Calculated properties

Task: estimate the rev-vdW-DF2 result for the reaction ZrHBr3(a) + H(a) → ZrBr3(a) + H2(a) on Al-terminated (110) D0₂₃-ZrAl3 (remark: this method puts whole depositions too far uphill).
Answer: surface reaction energy ΔE, each adsorbate in its own cell 1.02 eV

Q: What does LAK on r2SCAN geometries give for an O atom (bonded to 2 In and 1 Ga; to 1 In and 2 Ga without the defect; 3.42 Å from the defect) at an O vacancy (charge 0; the missing O was bonded to 3 Ga; nearest metals Ga at 1.5 Å, Ga at 1.5 Å, Ga at 3.4 Å, Ga at 3.7 Å and Ga at 3.7 Å) in amorphous indium-gallium oxide (1:5 In:Ga) (remark: such values missed their lab check; a learned potential made the glass; includes a lasting rearrangement of the glass; the sign means little, as η is near 1)?
A: The nuclear quadrupole coupling constant C_Q of ¹⁷O is -3.58 MHz.

Q: What does HSE give for an O3≡Ge• dangling bond near the GeO2/Ge(110) interface (2.0 Å into the amorphous GeO2 from interface 2, total charge 0, reaction: Ge• + H2 → Ge-H + H) (remark: one path at one site in one model; not checked against measurements)?
A: The activation barrier in the forward direction is 1.17 eV, the reverse activation energy is 0.06 eV and the reaction energy (negative = exothermic) is 1.11 eV.

Q: What does DD-PBE0 on HSE06 geometries give for a Li dopant on a Ga site (LiGa) in zincblende gallium phosphide in F-43m (charge -1, spin 1/2, about C3v symmetry, nucleus: Ga with 4 P at 2.36 to 2.37 Å, 4.39 Å from the atom with the most spin, mean of 3 alike)?
A: The site spin magnetisation (Voronoi-cell integration) is -0.001 electrons.

Task: estimate the r2SCAN + one-dimensional multiphonon theory with HSE06 coupling result for a vacancy on the O sublattice (VO) in rhombohedral LAO in R-3c (M_tot = 1 μ_B at q = +1, M_tot = 0 μ_B at q = 0) (remark: such values missed their lab check badly, and real capture can be far faster).
Answer: direct multiphonon electron capture cross-section at 300 K, charge state +1 6.7e-14 cm²

Task: estimate the r2SCAN+rVV10 result for the reaction Si-H* + AlMe3 → Si-AlMe2* + CH4 (ligand exchange on a hydrogen-ended surface) on H-terminated Si(110) (one H per surface Si atom) (computational cell spanning 1.25 nm^2) (remark: not checked against measurements).
Answer: E_a (from the adsorbed state) 1.06 eV, E_TS relative to the separated reactants 0.60 eV, reverse activation energy relative to the adsorbed products 1.40 eV and overall barrier height including desorption, max(E_j − E_i) over all states i and later states j 1.06 eV

Task: estimate the HISS result for C on O's site next to a vacancy of O in monoclinic HfO2 in P21/c (on the O site with 4 Hf neighbours at a mean 2.20 Å and the O site with 3 Hf neighbours at a mean 2.08 Å, net spin 0 μB at charge +2 and 1 μB at charge +1, in a metastable form at charge +2) (remark: one charge is never the lowest (negative U); a lower electronic state was found; the host also self-traps holes; such values missed their lab check).
Answer: vertical emission energy for radiative hole capture at charge state +1 0.74 eV and E_opt (vertical), hole photoionization to the valence band from charge +2 5.86 eV

Q: What does HISS + one-dimensional multiphonon theory with HSE06 coupling give for an Au dopant on a Ga site (AuGa) in β-gallium(III) oxide (Ga site, CN = 6 (O), d_avg = 2.00 Å, M = 0 μB (q = +2), 1 μB (q = +1)) (remark: from an extrapolated curve; other routes probably dominate; depends on where the coupling is taken; such values missed their lab check badly, and real capture can be far faster)?
A: The direct multiphonon electron capture cross-section at 300 K, charge state +2 is 1.7e-22 cm².

Q: What does r²SCAN give for an O atom (neighbours In at 2.09 Å (which has 6 O), In at 2.12 Å (5 O), In at 2.23 Å (5 O), In at 2.53 Å (5 O); 2.55 Å from the defect) at interstitial H (charge -1; as H on metal; nearest metals In at 1.8 Å, In at 2.0 Å, Ga at 3.2 Å, Zn at 3.3 Å and Ga at 3.5 Å) in a-InGaZnO (In:Ga:Zn = 3:1:1) (remark: not checked against measurements; a learned potential made the glass; usually not the lowest form at this charge; without the cell's charged background, about 0.2 eV higher per unit of positive charge; with the core hole its sign may differ)?
A: The initial-state ΔBE(O 1s) vs. the O mean in the defect-free film is -0.56 eV and the O 1s binding energy shift in the initial-state approximation, relative to the same atom without the defect is -0.49 eV.

Task: estimate the LAK on r2SCAN geometries result for GaAlAs2 (P-4m2) with a substitutional Si concentration of 6.8×10²⁰/cm³ (3.12% of As lattice sites) (ordered alloy phase, periodic dopants in the neutral charge state, undoped r2SCAN lattice vectors, spin-orbit effects omitted) (remark: the same calculation in HSE06 missed its lab check).
Answer: hole optical effective mass along c from the rigid bands of the pristine host at equal carrier density 0.498 mₑ and rigid-band in-plane (⊥ c) optical effective mass of the undoped host at the same hole density 0.499 mₑ

Q: What does PBEsol on r2SCAN geometries give for a Fe dopant on a Ni site (FeNi) in Ni2Si (dinickel silicide) in Pnma (most favorable crystallographically distinct site, rich conditions limited only by the pure elements or spontaneous vacancies, no other intermetallics or compounds included) (remark: not checked against measurements)?
A: The dissolution energy of Fe from bulk Fe (Ni-rich) is 0.42 eV and the dissolution energy of Fe from bulk Fe (Si-rich) is -0.51 eV.

Q: What does GGA-PBEsol give for the band of the O-H stretch of OH bonded to two Zr (4 modes per cell) on hydroxyl-covered monoclinic ZrO2(001) with 7.5 bridged OH groups per nm² (slab model with a cell area of 1.1 nm²) (remark: not checked against measurements)?
A: The IR intensity per cell with the field normal to the surface is 40 km/mol.